{"formula": "orthorhombic La2OsRhSi4", "sg": "Amm2", "case": "+1% [100] uniaxial strain", "xc": "r2SCAN meta-GGA", "volume per atom [A^3/atom]": 19}
{"formula": "rhombohedral Be2Mg3Se2Te3", "sg": "R3m", "case": "-2% (0001) biaxial strain", "xc": "HSE06 hybrid DFT", "volume per atom [A^3/atom]": 25}